Crystal	Space group	Case	Theory	Remark	Result	experimental value
Cu3 O4 Si1	I4̄2m, no. 121	(111) facet, O-terminated, with CuSi beneath	r²SCAN	-	work function 5.3 eV	-
ordered SrSe₀.₇₅S₀.₂₅	P4/mmm, no. 123	interstitial S (Sᵢ)	r2SCAN+rVV10 with HSE06 band edges	-	zero phonon line (hole capture at charge -2) 2.49 eV; relaxation energy (hole capture at charge -2) 0.94 eV; mean phonon energy (hole capture at charge -2) 24 meV; lower bound on the Huang Rhys factor (hole capture at charge -2) 39.6; classical barrier to nonradiative capture (hole capture at charge -2) 0.64 eV; emission peak if radiative (hole capture at charge -2) 1.55 eV	-
Ca1 Cr2 P2	I4/mmm, no. 139	(101) facet, P-terminated, with Cr beneath	r²SCAN	-	tensile surface stress averaged over directions 0.4 N/m	-
Nb2 Si1 Te4	P2₁/c, no. 14	-	r2SCAN+rVV10	-	layer electron affinity 4.24 eV; layer thickness between outermost nuclei 3.76 Å; layer spacing in the crystal 7.18 Å; shortest contact between layers 3.90 Å	-
As4 Cd2 Ge1	Pnma, no. 62	(101) facet, terminated by 2 Cd, with As beneath, from the bulk band edges	HSE06	-	ionization potential 4.6 eV	-
delafossite AgInO2	R-3m	Ni on In's site, in equilibrium with the phases into which the crystal would decompose	r2SCAN with HSE06 band edges	-	formation energy with Fermi level in mid gap 0.68 eV	-
4H-Ge	P6₃/mmc, no. 194	(0001) facet, Ge-terminated, with Ge, pattern: 2 of 2 that end so beneath, from the bulk band edges	HSE06	-	electron affinity 4.3 eV	Ge (diamond, Fd-3m): electron affinity 4 eV (300 K)
zinc-blende CdTe	F4̄3m, no. 216	Er-for-Cd substitution (ErCd)	r2SCAN+rVV10 with HSE06 band edges	4f levels left out	transition level above valence band (+1/0) 1.56 eV; transition level below conduction band (+1/0) 0.01 eV	-
NiAl2O4	P4122	(100) surface, ending in half a plane of Ni2O4 over NiAl3O4	r2SCAN+U	-	moment within spheres of topmost atoms (Ni) 1.59 μB	-
Ti8AlC4	I4/m	dilute Co solute	r²SCAN	it replaces Al; with a chemical potential of -0.95 eV for the replaced atom	heat of solution from its element 0.44 eV	-
Hg2 Sr3	P4/mbm, no. 127	(100) facet, Sr-terminated, with Hg beneath and, on the other side, Hg-terminated, with Sr beneath	r²SCAN	-	mean surface energy 0.51 J/m²; mean tensile surface stress averaged over directions 0.5 N/m	-
Cu2 Hg1 Se4 Si1	I4̄2m, no. 121	(101) facet, terminated by a half layer of Hg, with Se beneath, from the bulk band edges	r²SCAN	-	electron affinity 4.6 eV	-
Ga2O3	-	Ge migration by the vacancy mechanism, β-phase, on Ga's site, paired with a vacancy of Ga, charge -2	HSE06	this method missed its lab check	migration barrier (along [0 1 0]) 3.01 eV	-
K1 Sb1	P2₁/c, no. 14	Ge-for-Sb substitution (GeSb), 4e site, x = 0.32, y = 0.6, z = 0.29, in the growth limit that most favours the defect	r2SCAN+rVV10 with HSE06 band edges	-	formation energy with Fermi level at valence band top (charge +1) 0.38 eV; formation energy with Fermi level at valence band top (charge 0) 0.50 eV; formation energy with Fermi level at valence band top (charge -1) 1.30 eV	-
ordered Cu₂Hg₀.₆Zn₀.₄SnS₄	C2, no. 5	(001) facet, terminated by a half layer of Hg, with S, Cu, S, Sn, S, Cu, S, Hg, S, Cu, S, Sn and S beneath, from the bulk band edges	r²SCAN	-	electron affinity 4.9 eV	-
ordered Hf₀.₅Zr₀.₅O₂	Pc, no. 7	complex formed by a Mg-for-Hf substitution and H at an interstitial site (Mg_Hf–Hᵢ), ordered alloy structure	PBE0	-	transition level above valence band (-1/-3) 4.82 eV	-
Ca3Ag2Al7	R-3m	(0001) surface, ending in Al over Ca	r²SCAN	-	work function 3.8 eV	-
Mg1 Se4 Y2	Fd3̄m, no. 227	interstitial Y (Yᵢ), in the growth limit that most favours this defect	r2SCAN+rVV10 with HSE06 band edges	further charges may be stable	formation energy with Fermi level at valence band top (charge +3) -4.21 eV; formation energy with Fermi level at valence band top (charge +2) -2.61 eV; formation energy with Fermi level at valence band top (charge +1) -0.55 eV; formation energy with Fermi level at valence band top (charge 0) 1.59 eV	-
Cd1 Ge1 N2	Pna2₁, no. 33	(010) facet, N-terminated, with CdGe beneath	r²SCAN	-	filled surface states above valence top 0.20 eV; tensile surface stress averaged over directions -0.2 N/m	-
MnRh2O4	Fd-3m	-	r2SCAN+U	-	formation energy -1.3 eV per atom	-
ordered Mg₀.₂₅Zn₀.₇₅S	I4̄2m, no. 121	(110) facet, Zn₂S₂-terminated, with MgZnS₂ beneath, from the bulk band edges	HSE06	-	ionization potential 7.1 eV	-
zinc-blende GaAs	F4̄3m, no. 216	P-for-Ga substitution (PGa)	r2SCAN with HSE06 band edges	-	unpaired electrons (charge +2) 0.00; unpaired electrons (charge +1) 1; unpaired electrons (charge 0) 0.00	-
BiSnSbO6	P-31c	Sn vacancy	r2SCAN with HSE06 band edges	further charges may be stable	transition level above valence band (+1/-1) 0.60 eV; transition level below conduction band (+1/-1) 2.84 eV; transition level above valence band (-1/-2) 0.89 eV; transition level below conduction band (-1/-2) 2.55 eV; transition level above valence band (-2/-3) 0.95 eV; transition level below conduction band (-2/-3) 2.49 eV	-
Bi2 O11 Te4	P2₁/c, no. 14	(011) facet, O-terminated, with BiTeO, O and TeO beneath, from the bulk band edges	r²SCAN	-	electron affinity 2.5 eV	-